DFT results

| Compound | Case | Method | Remark | Result |
|---|---|---|---|---|
| Cr at the (11-22)[1-100] symmetric tilt grain boundary in hcp Ru | one solute atom per 0.95 nm² | RPBE | only its sign in r2SCAN was checked against measurements | ΔW_sep per solute atom (Rice-Wang), solute at the most stable site of either fracture surface, negative for embrittlement -0.06 eV |
| magnesium at the coincidence-lattice interface of molybdenum (110) with the nitrogen-terminated (111) face of TiN | one solute atom per 0.98 nm², matched at 14:13 surface cells, rotated by 0.8°, TiN strained by 0.2% and -2.7% | DFT (PBEsol) | the same calculation in r2SCAN missed its lab check; an idealized interface, with no sites tried inside the TiN; the fracture surfaces are metastable | effect of solute on work of separation, per solute atom, Rice-Wang (positive = cohesion-enhancing, negative = embrittling), Mo-side fracture surface carrying the solute -1.07 eV |